Simulation summary

rhombohedral Ga$_{2}$PCl in R-3m
functional: DFT-PBEsol
average DOS within approximately ±0.2 eV of the Fermi level: 0.342 states/eV per atom
average Fermi velocity: 6.761 10⁵ m/s

Ga4Sn3Pb in I-42m
functional: DFT-PBEsol
average DOS within approximately ±0.2 eV of the Fermi level: 0.493 states/eV per atom

trigonal LiCuSn$_{2}$ in P-3m1
functional: DFT-PBEsol
average DOS within approximately ±0.2 eV of the Fermi level: 0.346 states/eV per atom
average Fermi velocity: 9.208 10⁵ m/s

trigonal WVS2Te2 in P3m1, #156
functional: PBE+D3(BJ)
average DOS within approximately ±0.2 eV of the Fermi level: 0.284 states/eV per atom
spin polarization near the Fermi level: -56.18 %
max. atomic spin moment m$_{s}$: 0.696 Bohr magnetons

monoclinic TaPtSe$_{2}$Te$_{2}$ in P2/m
functional: PBE+D3(BJ)
average DOS within approximately ±0.2 eV of the Fermi level: 0.599 states/eV per atom

HfPt2NiSi4 in Pm
functional: WC
average DOS within approximately ±0.2 eV of the Fermi level: 0.426 states/eV per atom

rhombohedral PdCoNi$_{6}$ in R-3m, at a pressure of 20 GPa
functional: DFT-PBEsol
average DOS within approximately ±0.2 eV of the Fermi level: 1.474 states/eV per atom
spin polarization near the Fermi level: -55.20 %
max. atomic spin moment m$_{s}$: 1.805 Bohr magnetons

Y2MoN2O2 in P-6m2, at 2.5 GPa
functional: PW91
average DOS within approximately ±0.2 eV of the Fermi level: 0.272 states/eV per atom
spin polarization near the Fermi level: -33.94 %
max. atomic spin moment m$_{s}$: 0.878 Bohr magnetons

hexagonal Ti in P6/mmm
functional: RPBE
average DOS within approximately ±0.2 eV of the Fermi level: 0.967 states/eV per atom
average Fermi velocity: 2.139 10⁵ m/s

tetragonal Zr$_{2}$CN in P4/mmm, (001) plane strained biaxially by +2.4%, remaining dimensions unchanged
functional: DFT-PBEsol
average DOS within approximately ±0.2 eV of the Fermi level: 0.266 states/eV per atom
average Fermi velocity: 7.690 10⁵ m/s

TiSe in P63/mmc
functional: DFT-PBE
average DOS within approximately ±0.2 eV of the Fermi level: 0.634 states/eV per atom

NiAs-type CrSb, +2% axial strain in the [11-20] direction
functional: DFT (LDA)
average DOS within approximately ±0.2 eV of the Fermi level: 0.582 states/eV per atom
average Fermi velocity: 4.540 10⁵ m/s
spin polarization near the Fermi level: 29.66 %
max. atomic spin moment m$_{s}$: 3.002 Bohr magnetons
measured: unstrained CrSb (B8_1 (NiAs type), P63/mmc): ordered moment = 2.7 μB (for Cr, given as 2S, below Neel point, neutron diffraction)

rhombohedral ZrVC$_{2}$ in R-3m
functional: MS2
average DOS within approximately ±0.2 eV of the Fermi level: 0.415 states/eV per atom
average Fermi velocity: 4.313 10⁵ m/s

monoclinic WPtTe$_{4}$ in P2/m
functional: DFT (LDA)
average DOS within approximately ±0.2 eV of the Fermi level: 0.595 states/eV per atom

tetragonal PtZn in P4/mmm, with the lattice vectors of NiZn
functional: DFT (LDA)
average DOS within approximately ±0.2 eV of the Fermi level: 0.166 states/eV per atom
average Fermi velocity: 13.74 10⁵ m/s

rock salt ZrN
functional: DFT (LDA)
average DOS within approximately ±0.2 eV of the Fermi level: 0.316 states/eV per atom
average Fermi velocity: 10.60 10⁵ m/s